First-principles data

Crystal; Space group; Method; Result
AgNi₂CoN; P4/mmm; DFT (r2SCAN); "nearest-neighbour Co–N distance 1.88 Å; nearest-neighbour Ni–N distance 1.92 Å; nearest-neighbour Ni–Ag distance 2.69 Å"
NdP5O14; Pmna; DFT (r2SCAN); "nearest-neighbour P–O distance 1.46 Å; nearest-neighbour Nd–O distance 2.41 Å"
U₄As₃N₄; Amm2; DFT (r2SCAN); "nearest-neighbour U–N distance 2.25 Å; closest As–As contact distance 2.65 Å"
Hf₂NpCa₃N₆; C2/m; DFT (r2SCAN); "nearest-neighbour Hf–N distance 2.22 Å; nearest-neighbour Np–N distance 2.34 Å; nearest-neighbour Ca–N distance 2.42 Å"
Ni₄CaO₆; Cmcm; r2SCAN+U; "nearest-neighbour Ni–O distance 1.88 Å; nearest-neighbour Ca–O distance 2.25 Å"
Sc₄C₂PS; P6̄m2; DFT (r2SCAN); "nearest-neighbour Sc–C distance 2.32 Å; nearest-neighbour Sc–S distance 2.65 Å; nearest-neighbour Sc–P distance 2.74 Å"
Tl₂KF₃; Immm; DFT (r2SCAN); "nearest-neighbour K–F distance 2.64 Å; nearest-neighbour Tl–F distance 2.73 Å"
CaPd3P2; C2/m; DFT (r2SCAN); "nearest-neighbour Pd–P distance 2.30 Å; nearest-neighbour Ca–P distance 2.94 Å; nearest-neighbour Ca–Pd distance 3.01 Å"
Pd₄TiHf₂As₄; Pm; DFT (r2SCAN); "nearest-neighbour Pd–As distance 2.44 Å; nearest-neighbour Hf–As distance 2.64 Å; nearest-neighbour Ti–As distance 2.66 Å"
Zn₄Pt₄Pd₅; I4/m; DFT (r2SCAN); "nearest-neighbour Pd–Zn distance 2.58 Å; nearest-neighbour Pt–Zn distance 2.64 Å"
MnNi4Pt4; I4/mmm; DFT (r2SCAN); "nearest-neighbour Mn–Pt distance 2.55 Å; closest Ni–Ni contact distance 2.60 Å"
GaInF₄; C2/c; DFT (r2SCAN); "nearest-neighbour Ga–F distance 1.84 Å; nearest-neighbour In–F distance 2.54 Å"
AgRb₃Si₄; Pmmn; DFT (r2SCAN); "closest Si–Si contact distance 2.39 Å; nearest-neighbour Ag–Si distance 2.57 Å; nearest-neighbour Rb–Ag distance 3.42 Å"
IrTiTe₄; P2/m; r2SCAN+rVV10; "nearest-neighbour Ir–Te distance 2.67 Å; nearest-neighbour Ti–Te distance 2.73 Å"
SnZrCa₂O₆; R3; DFT (r2SCAN); "nearest-neighbour Sn–O distance 2.04 Å; nearest-neighbour Zr–O distance 2.06 Å; nearest-neighbour Ca–O distance 2.33 Å"
HgCd2PuO6; P1; r2SCAN+U; "nearest-neighbour Pu–O distance 1.95 Å; nearest-neighbour Hg–O distance 2.04 Å; nearest-neighbour Cd–O distance 2.19 Å"